Computed values

- RhMoZrHf (space group #99): optB86b-vdW volume per atom 17.7 Å^3/atom
- LaRu2Si2N (space group I4/mmm), -3% uniaxial strain along [110]: PET-OMat-S (machine-learned potential) volume per atom 16.0 Å^3/atom